Computed values

KZn2(BO3)Cl2 in R32 by r²SCAN → maximum polar LO phonon wavenumber 1330 1/cm
Ba₂WMoO₈ in I4̄ by r²SCAN → maximum polar LO phonon wavenumber 907 1/cm
HgGa₄As₄S in R3m by r²SCAN → maximum polar LO phonon wavenumber 373 1/cm
Tm2Ru2O7 in Fd-3m by PBEsol+U → maximum polar LO phonon wavenumber 703 1/cm
CaLa₂B₁₀O₁₉ in C2 by r²SCAN → maximum polar LO phonon wavenumber 1520 1/cm
Sr₅Au₂O₈ in I4/mmm by r²SCAN → maximum polar LO phonon wavenumber 619 1/cm
Sr₂P₇Br in P2₁3 by r²SCAN → maximum polar LO phonon wavenumber 468 1/cm
CuV₅O₁₂ in C2 by PBEsol+U → maximum polar LO phonon wavenumber 927 1/cm
Bi2CoAlO6 in R3 by r2SCAN+U → maximum polar LO phonon wavenumber 719 1/cm
Cs₂NiO₂ in I4/mmm by r2SCAN+U+rVV10 and HSE06 → maximum polar LO phonon wavenumber 891 1/cm
Sr₆CuRu₂O₁₂ in C2/m by r2SCAN and HSE06 → maximum polar LO phonon wavenumber 778 1/cm
SrRuTaO₆ in P312 by r2SCAN and HSE06 → maximum polar LO phonon wavenumber 723 1/cm
Na₂TiF₆ in P321 by r²SCAN → maximum polar LO phonon wavenumber 679 1/cm
CaCuScTeSe₂ in Cmcm by r²SCAN → maximum polar LO phonon wavenumber 271 1/cm
MgNi₄O₈ in R3̄m by r2SCAN+U and HSE06 → maximum polar LO phonon wavenumber 684 1/cm
CsK2Ho(PO4)2 in P-3m1 by r²SCAN → maximum polar LO phonon wavenumber 1170 1/cm